Task: estimate the transition-state theory on RPBE//r2SCAN+rVV10 result for the reaction Ge2H6(g) → Ge2H5* + H* (dissociative adsorption) at the two atoms of the upper terrace's last dimer (bare Si and bare Si) on clean Si(001)-(2×1) with rebonded SB steps (periodic surface cell, 4.73 nm²) (remark: r2SCAN+rVV10 missed its lab check on barriers; the steps were kept buckled, though a level form with spins is lower in some methods).
Answer: log rate (base 10, s⁻¹ per free site) with the gas at 1 Torr as the initial state, at 400 °C -0.7, log rate (base 10, s⁻¹ per free site) with the gas at 1 Torr as the initial state, at 600 °C -0.2, log rate (base 10, s⁻¹ per free site) with the gas at 1 Torr as the initial state, at 800 °C 0.2 and log rate (base 10, s⁻¹ per free site) with the gas at 1 Torr as the initial state, at 1000 °C 0.5

Task: estimate the transition-state theory on HSE06-D3(BJ)//r2SCAN+rVV10 result for the ligand transfer F* + AlCl(CH3)2 → Cl* + AlF(CH3)2, which hands Cl to a top Zr atom (originally bonded to 5 F and 3 O; already with 2 Cl in place of as many F) on m-ZrO2(-111) fluorinated to 18.0 F per nm² (1.33 nm^2 surface supercell) (remark: r2SCAN+rVV10 missed its lab check on barriers; the products lie above the transition state; the starting surface has a lower form; the surface is metastable, as it has a lower form).
Answer: lg(r/s⁻¹) per free surface site at 350 °C, starting from the gas at a pressure of 1 Torr 4.0, log10 of the rate constant (s⁻¹) from the adsorbed state at 150 °C 1.9, log10 of the rate constant (s⁻¹) from the adsorbed state at 250 °C 3.8 and log10 of the rate constant (s⁻¹) from the adsorbed state at 350 °C 5.2

Q: What does transition-state theory on RPBE//r2SCAN+rVV10 give for the reaction Zn(C2H5)2(g) + H* → ZnC2H5* + C2H6(g) (exchange with a surface group; the molecule's C atom bonds to the surface group's H atom, and the rest of the molecule stays on the surface) at a surface N atom on AlN(000-1) under H coverage (H on three of every four top atoms, 1.00 nm² cell) (remark: not checked against measurements)?
A: The lg(r/s⁻¹) per vacant site for reaction from the gas phase at 1100 °C and 1 Torr is -3.1, the lg(r/s⁻¹) per vacant site for reaction from the gas phase at 1350 °C and 1 Torr is -2.3 and the lg(r/s⁻¹) per vacant site for reaction from the gas phase at 1600 °C and 1 Torr is -1.8.

Task: estimate the transition-state theory on rev-vdW-DF2//r2SCAN+rVV10 result for the reaction H2O(g) + H* → OH* + H2(g) (exchange with a surface group; the molecule's H atom bonds to the surface group's H atom, and the rest of the molecule stays on the surface) at a surface In atom on otherwise uncovered (10-10) surface of InN (periodic surface cell, 1.61 nm²) (remark: not checked against measurements).
Answer: log rate (base 10, s⁻¹ per free site) with the gas at 1 Torr as the initial state, at 400 °C 2.5, log rate (base 10, s⁻¹ per free site) with the gas at 1 Torr as the initial state, at 550 °C 2.6, log rate (base 10, s⁻¹ per free site) with the gas at 1 Torr as the initial state, at 700 °C 2.8, log10 of the rate constant in s⁻¹ from the adsorbed state at 400 °C 7.6, log10 of the rate constant in s⁻¹ from the adsorbed state at 550 °C 8.6 and log10 of the rate constant in s⁻¹ from the adsorbed state at 700 °C 9.3

Q: What does transition-state theory on HSE06-D3(BJ)//r2SCAN+rVV10 give for the reaction O-AlMe(OiPr)* + N2O → O-Al(OMe)(OiPr)* + N2 (oxidant's insertion; following O-H* + AlMe2(OiPr) → O-AlMe(OiPr)* + CH4; the grafted Al is bonded to one O and one OH of the surface) on (101) face of α-cristobalite (SiO2) bearing 4.9 single silanols (≡Si–OH) per square nanometre (slab area 1.63 nm² per cell) (remark: not checked against measurements)?
A: The lg(r/s⁻¹) per vacant site for reaction from the gas phase at 100 °C and 1 Torr is -21.5, the lg(r/s⁻¹) per vacant site for reaction from the gas phase at 200 °C and 1 Torr is -16.4, the lg(r/s⁻¹) per vacant site for reaction from the gas phase at 300 °C and 1 Torr is -13.0, the lg(r/s⁻¹) per vacant site for reaction from the gas phase at 400 °C and 1 Torr is -10.6, the log10 of the rate constant (s⁻¹) for reaction from the adsorbed state at 100 °C is -14.9 and the log10 of the rate constant (s⁻¹) for reaction from the adsorbed state at 200 °C is -9.1.

Task: estimate the transition-state theory on RPBE//r2SCAN+rVV10 result for the ligand transfer F* + WCl6 → Cl* + WFCl5, which hands Cl to a top Zn atom (originally bonded to 4 F and 1 O) on surface-fluorinated wurtzite ZnO(10-10), θ(F) = 11.9 nm⁻² (1.34 nm^2 surface supercell) (remark: r2SCAN+rVV10 missed its lab check on barriers; the surface is metastable, as it has a lower form; this method's largest rise lies between other states).
Answer: lg(r/s⁻¹) per free surface site at 150 °C, starting from the gas at a pressure of 1 Torr -17.7, lg(r/s⁻¹) per free surface site at 250 °C, starting from the gas at a pressure of 1 Torr -14.2 and lg(r/s⁻¹) per free surface site at 350 °C, starting from the gas at a pressure of 1 Torr -11.8

Q: What does transition-state theory on HSE06-D3(BJ)//r2SCAN+rVV10 with a ωB97M-V cluster correction give for the reaction SiH3Cl(g) → SiH2Cl* + H* (dissociative adsorption) at the two atoms of one dimer (bare Ge and bare Ge) on otherwise Cl-covered Ge(001) with a (2×1) reconstruction (periodic surface cell, 2.56 nm²) (remark: r2SCAN+rVV10 missed its lab check on barriers)?
A: The log rate (base 10, s⁻¹ per free site) with the gas at 1 Torr as the initial state, at 300 °C is 0.4, the log rate (base 10, s⁻¹ per free site) with the gas at 1 Torr as the initial state, at 400 °C is 0.6, the log rate (base 10, s⁻¹ per free site) with the gas at 1 Torr as the initial state, at 500 °C is 0.8, the log10 of the rate constant in s⁻¹ from the adsorbed state at 300 °C is 6.2, the log10 of the rate constant in s⁻¹ from the adsorbed state at 400 °C is 7.1 and the log10 of the rate constant in s⁻¹ from the adsorbed state at 500 °C is 7.8.

Task: estimate the transition-state theory on HSE06-D3(BJ)//r2SCAN+rVV10 result for the reaction O-InEt2* + H2O → O-InEt(OH)* + C2H6 (co-reactant's ligand exchange; following O-H* + InEt3 → O-InEt2* + C2H6; the grafted In is bonded to two O of the surface) on amorphous InGaZnO4 with 6.9 × 10¹⁴ OH groups/cm² (slab area 1.16 nm² per cell) (remark: r2SCAN+rVV10 missed its lab check on barriers; one patch of a glass that a learned potential made; other bonds change too; the barrier may be largely the molecule's release from another site).
Answer: lg(r/s⁻¹) per vacant site for reaction from the gas phase at 100 °C and 1 Torr -5.2, lg(r/s⁻¹) per vacant site for reaction from the gas phase at 200 °C and 1 Torr -3.7, lg(r/s⁻¹) per vacant site for reaction from the gas phase at 300 °C and 1 Torr -2.7, lg(r/s⁻¹) per vacant site for reaction from the gas phase at 400 °C and 1 Torr -2.0, log10 of the rate constant (s⁻¹) for reaction from the adsorbed state at 100 °C -4.8 and log10 of the rate constant (s⁻¹) for reaction from the adsorbed state at 200 °C -1.2

Task: estimate the transition-state theory on r2SCAN+rVV10 result for the reaction H2(g) + Cl* → H* + HCl(g) (exchange with a surface group; the molecule's H atom bonds to the surface group's Cl atom, and the rest of the molecule stays on the surface) at a surface Ga atom on otherwise clean GaSb(110) (a neighbouring Sb bears H, 1.58 nm² cell) (remark: not checked against measurements; the products lie above the transition state).
Answer: log rate (base 10, s⁻¹ per free site) with the gas at 1 Torr as the initial state, at 400 °C -2.9, log rate (base 10, s⁻¹ per free site) with the gas at 1 Torr as the initial state, at 550 °C -1.8 and log rate (base 10, s⁻¹ per free site) with the gas at 1 Torr as the initial state, at 700 °C -1.0

Q: What does transition-state theory on RPBE//r2SCAN+rVV10 give for the etch step *HfCl + HCl(g) → *HfCl-Cl + H (on 1 O), where Cl is shared with Hf (HCl splitting its H-Cl bond; once the site has reacted with 1 HCl) on m-HfO2(001), clean surface (1.06 nm^2 surface supercell) (remark: not checked against measurements; the surface is metastable, as it has a lower form)?
A: The lg(r/s⁻¹) per free surface site at 25 °C, starting from the gas at a pressure of 1 Torr is -5.5, the lg(r/s⁻¹) per free surface site at 250 °C, starting from the gas at a pressure of 1 Torr is -2.1 and the lg(r/s⁻¹) per free surface site at 600 °C, starting from the gas at a pressure of 1 Torr is -0.3.

Task: estimate the transition-state theory on HSE06-D3(BJ)//r2SCAN+rVV10 with a ωB97M-V cluster correction result for the etch step (*C)2(*CH)CH + CH3(g) → (*C)2(*CH)C• + CH4(g) (CH3• taking H) on diamond(100)-(2×1), with one H on each dimer atom (1.01 nm² cell) (remark: r2SCAN+rVV10 missed its lab check on barriers; semilocal DFT tends to lower or remove radicals' barriers).
Answer: log10 of the rate of passage through the TS in s⁻¹ per free site from the gas-phase reactant at 1 Torr and 25 °C -4.3, log10 of the rate of passage through the TS in s⁻¹ per free site from the gas-phase reactant at 1 Torr and 250 °C -0.9, log10 of the rate of passage through the TS in s⁻¹ per free site from the gas-phase reactant at 1 Torr and 600 °C 1.1 and log10 of the rate constant in s⁻¹ for reaction from the adsorbed state at 25 °C 1.7

Task: estimate the transition-state theory on ωB97M-V//r2SCAN+rVV10 result for the reaction O-AlMe2* + N2O → O-AlMe(OMe)* + N2 (oxidant's insertion; following O-H* + AlMe3 → O-AlMe2* + CH4; the grafted Al is bonded to one O and one OH of the surface) on hydroxylated α-Al2O3(0001), with 15.3 bridging OH per nm² (1.37 nm² cell) (remark: not checked against measurements).
Answer: log rate (base 10, s⁻¹ per free site) with the gas at 1 Torr as the initial state, at 100 °C -18.6, log rate (base 10, s⁻¹ per free site) with the gas at 1 Torr as the initial state, at 200 °C -14.1, log rate (base 10, s⁻¹ per free site) with the gas at 1 Torr as the initial state, at 300 °C -11.2, log rate (base 10, s⁻¹ per free site) with the gas at 1 Torr as the initial state, at 400 °C -9.1, log10 of the rate constant in s⁻¹ from the adsorbed state at 100 °C -13.7 and log10 of the rate constant in s⁻¹ from the adsorbed state at 200 °C -8.3

Task: estimate the transition-state theory on HSE06-D3(BJ)//r2SCAN+rVV10 result for the reaction H2(g) + Cl* → H* + HCl(g) (exchange with a surface group; the molecule's H atom bonds to the surface group's Cl atom, and the rest of the molecule stays on the surface) at a surface In atom on otherwise uncovered (110) surface of InAs (As-H at a neighbouring site, 1.57 nm² periodic surface cell) (remark: not checked against measurements; a lower path may exist).
Answer: log rate (base 10, s⁻¹ per free site) with the gas at 1 Torr as the initial state, at 400 °C -7.9, log rate (base 10, s⁻¹ per free site) with the gas at 1 Torr as the initial state, at 550 °C -5.7 and log rate (base 10, s⁻¹ per free site) with the gas at 1 Torr as the initial state, at 700 °C -4.2

Task: estimate the transition-state theory on r2SCAN+rVV10 result for the reaction O-H* + TiBr4 → O-TiBr3* + HBr (first ligand exchange) on hydroxylated anatase TiO2(001) (4.7 terminal OH nm⁻²) (periodic surface cell, 1.28 nm²) (remark: this method missed its lab check on barriers; a lower path may exist).
Answer: log rate (base 10, s⁻¹ per free site) with the gas at 1 Torr as the initial state, at 100 °C 2.3, log rate (base 10, s⁻¹ per free site) with the gas at 1 Torr as the initial state, at 200 °C 1.8, log rate (base 10, s⁻¹ per free site) with the gas at 1 Torr as the initial state, at 300 °C 1.6 and log rate (base 10, s⁻¹ per free site) with the gas at 1 Torr as the initial state, at 400 °C 1.4

Q: What does transition-state theory on ωB97M-V//r2SCAN+rVV10 give for the reaction AsH3(g) + H* → AsH2* + H2(g) (exchange with a surface group; the two bonds swap partners) at a surface Sn atom next to Ge on H-covered Ge(001)-2×1 (2.56 nm² cell) (remark: not checked against measurements)?
A: The log rate (base 10, s⁻¹ per free site) with the gas at 1 Torr as the initial state, at 300 °C is -12.6, the log rate (base 10, s⁻¹ per free site) with the gas at 1 Torr as the initial state, at 400 °C is -10.3, the log rate (base 10, s⁻¹ per free site) with the gas at 1 Torr as the initial state, at 500 °C is -8.6, the log10 of the rate constant in s⁻¹ from the adsorbed state at 300 °C is -4.8, the log10 of the rate constant in s⁻¹ from the adsorbed state at 400 °C is -2.3 and the log10 of the rate constant in s⁻¹ from the adsorbed state at 500 °C is -0.4.

Q: What does transition-state theory on r2SCAN+rVV10 give for the reaction NH2* + H2O2 → OOH* + NH3 (surface group's replacement) on amorphous Si3N4 with 4.3 NH2 and 4.3 NH per nm² (1.16 nm² cell) (remark: not checked against measurements; its edge-sharing tetrahedra may be unusually reactive; one patch of a glass that a learned potential made)?
A: The lg(r/s⁻¹) per vacant site for reaction from the gas phase at 200 °C and 1 Torr is -1.6, the lg(r/s⁻¹) per vacant site for reaction from the gas phase at 300 °C and 1 Torr is -1.3, the lg(r/s⁻¹) per vacant site for reaction from the gas phase at 400 °C and 1 Torr is -1.1, the log10 of the rate constant (s⁻¹) for reaction from the adsorbed state at 100 °C is -3.7, the log10 of the rate constant (s⁻¹) for reaction from the adsorbed state at 200 °C is -0.5 and the log10 of the rate constant (s⁻¹) for reaction from the adsorbed state at 300 °C is 1.7.

Q: What does transition-state theory on HSE06-D3(BJ)//r2SCAN+rVV10 with a ωB97M-V cluster correction give for the reaction Si-H* + ZnEt2 → Si-ZnEt* + C2H6 (ligand exchange on a hydrogen-ended surface) on H-saturated 4H-SiC(0001) surface, one H per top Si (slab area 0.98 nm² per cell) (remark: not checked against measurements; on the hexagonally stacked one of this polytype's two terraces)?
A: The lg(r/s⁻¹) per vacant site for reaction from the gas phase at 100 °C and 1 Torr is -19.0, the lg(r/s⁻¹) per vacant site for reaction from the gas phase at 200 °C and 1 Torr is -14.7, the lg(r/s⁻¹) per vacant site for reaction from the gas phase at 300 °C and 1 Torr is -11.8, the lg(r/s⁻¹) per vacant site for reaction from the gas phase at 400 °C and 1 Torr is -9.8, the log10 of the rate constant (s⁻¹) for reaction from the adsorbed state at 100 °C is -13.7 and the log10 of the rate constant (s⁻¹) for reaction from the adsorbed state at 200 °C is -8.1.

Q: What does transition-state theory on rev-vdW-DF2//r2SCAN+rVV10 give for the etch step H2O2(g) → H2O (near the surface, with no covalent bond to it) + O (on the site's own Ge and its neighbour Si), with the surface's Ge-Si (the named bond) parted (the first reaction of H2O2 near the Ge-Si dimer bond of (*Si)2(*SiH)GeH) on Si0.5Ge0.5(100)-(2×1), with one H on each dimer atom (near the site: one Si atom starts bonded to H at 1.49, Ge at 2.38, Ge at 2.39, Ge at 2.44 Å, 1.22 nm² cell) (remark: r2SCAN+rVV10 missed its lab check on barriers; another bond may react more easily; one random arrangement of the alloy)?
A: The lg(r/s⁻¹) per free surface site at 25 °C, starting from the gas at a pressure of 1 Torr is -2.6, the lg(r/s⁻¹) per free surface site at 250 °C, starting from the gas at a pressure of 1 Torr is -0.4, the lg(r/s⁻¹) per free surface site at 600 °C, starting from the gas at a pressure of 1 Torr is 0.9, the log10 of the rate constant (s⁻¹) from the adsorbed state at 25 °C is 4.1 and the log10 of the rate constant (s⁻¹) from the adsorbed state at 250 °C is 7.4.

Q: What does transition-state theory on r2SCAN+rVV10 give for the reaction Al(CH3)3(g) → Al(CH3)2* + CH3* (dissociative adsorption; Al(CH3)2 goes to the Sb atom and CH3 to the In atom) at two bonded surface atoms (bare In and bare Sb) on clean InSb(110) (1.80 nm² cell) (remark: this method missed its lab check on barriers)?
A: The log rate (base 10, s⁻¹ per free site) with the gas at 1 Torr as the initial state, at 300 °C is 2.6, the log rate (base 10, s⁻¹ per free site) with the gas at 1 Torr as the initial state, at 400 °C is 2.2, the log rate (base 10, s⁻¹ per free site) with the gas at 1 Torr as the initial state, at 500 °C is 2.0, the log10 of the rate constant in s⁻¹ from the adsorbed state at 300 °C is 8.9, the log10 of the rate constant in s⁻¹ from the adsorbed state at 400 °C is 9.5 and the log10 of the rate constant in s⁻¹ from the adsorbed state at 500 °C is 9.9.